1. Ni4Pt3PdGe2Si2 (I4mm): r2SCAN+rVV10 density of states within about 0.4 eV of the Fermi level 0.180 states/eV per atom, energy of mixing from Pt2Ni2GeSi and Pd2Ni2GeSi in the P4mm structure -1.403 meV/atom
2. Sc3Co6In2Ga (C2/m): HISS+SOC density of states within about 0.4 eV of the Fermi level 0.178 states/eV per atom